## ScAl (space group Pm-3m), randomly placed Sc vacancies, 6.1 per 100 lattice sites, or 12% of the Sc sites
r²SCAN on PBEsol geometries results
rough share of the projected density of states at the Fermi level (on Sc): 93 %
rough share of the projected density of states at the Fermi level (on Al): 7 %

## cubic cobalt monoaluminide (space group No. 221), random distribution of interstitial oxygen, defect-to-lattice-site ratio 2.8:100
r²SCAN on PBEsol geometries results
remark: the interstitials may not be on their most stable site
rough share of the projected density of states at the Fermi level (on Co): 99 %
rough share of the projected density of states at the Fermi level (on Al): 0.0 %
rough share of the projected density of states at the Fermi level (on O): 0.0 %

## orthorhombic nickel monosilicide (space group No. 62), random distribution of interstitial nitrogen, defect-to-lattice-site ratio 12.0:100
r²SCAN on PBEsol geometries results
remark: a cell changed shape, which a film might not allow
rough share of the projected density of states at the Fermi level (on Ni): 80 %
rough share of the projected density of states at the Fermi level (on Si): 15 %
rough share of the projected density of states at the Fermi level (on N): 5 %

## orthorhombic titanium disilicide (space group No. 63), randomly distributed Ti vacancies, c = 3.0/100 per lattice site, or 9% relative to Ti sites only
r²SCAN on PBEsol geometries results
rough share of the projected density of states at the Fermi level (on Ti): 80 %
rough share of the projected density of states at the Fermi level (on Si): 20 %

## trigonal tantalum heminitride (space group No. 164), S randomly substituted for N, c = 3.0/100 per lattice site, or 9% relative to N sites only
r²SCAN on PBEsol geometries results
rough share of the projected density of states at the Fermi level (on Ta): 95 %
rough share of the projected density of states at the Fermi level (on N): 4 %
rough share of the projected density of states at the Fermi level (on S): 0.0 %

## cubic osmium monosilicide (space group No. 221), randomly distributed Os vacancies, c = 6.1/100 per lattice site, or 12% relative to Os sites only
r²SCAN on PBEsol geometries results
rough share of the projected density of states at the Fermi level (on Si): 19 %
rough share of the projected density of states at the Fermi level (on Os): 81 %

## non-crystalline Ru65O35, melt-quench model
r²SCAN on PBEsol geometries results
remark: not fully relaxed; a learned potential made the glass
rough share of the projected density of states at the Fermi level (on Ru): 92 %
rough share of the projected density of states at the Fermi level (on O): 8 %

## hexagonal tantalum(III) nitride (space group No. 187), Al randomly substituted for Ta, c = 5.9/100 per lattice site, or 12% relative to Ta sites only
r²SCAN on PBEsol geometries results
rough share of the projected density of states at the Fermi level (on Ta): 87 %
rough share of the projected density of states at the Fermi level (on N): 12 %
rough share of the projected density of states at the Fermi level (on Al): 2 %

## orthorhombic iridium monosilicide (space group No. 62), random distribution of interstitial oxygen, defect-to-lattice-site ratio 6.0:100
r²SCAN on PBEsol geometries results
rough share of the projected density of states at the Fermi level (on Si): 10 %
rough share of the projected density of states at the Fermi level (on Ir): 85 %
rough share of the projected density of states at the Fermi level (on O): 5 %

## orthorhombic hafnium disilicide (space group No. 63), randomly distributed Si vacancies, c = 5.9/100 per lattice site, or 9% relative to Si sites only
r²SCAN on PBEsol geometries results
rough share of the projected density of states at the Fermi level (on Hf): 74 %
rough share of the projected density of states at the Fermi level (on Si): 26 %

## cubic tantalum(IV) carbide (space group No. 225), Cl randomly substituted for C, c = 5.8/100 per lattice site, or 12% relative to C sites only
r²SCAN on PBEsol geometries results
rough share of the projected density of states at the Fermi level (on Ta): 88 %
rough share of the projected density of states at the Fermi level (on C): 11 %
rough share of the projected density of states at the Fermi level (on Cl): 1 %

## hexagonal titanium (space group No. 194), random distribution of interstitial hydrogen, defect-to-lattice-site ratio 3.1:100
r²SCAN on PBEsol geometries results
rough share of the projected density of states at the Fermi level (on Ti): 100 %
rough share of the projected density of states at the Fermi level (on H): 0.0 %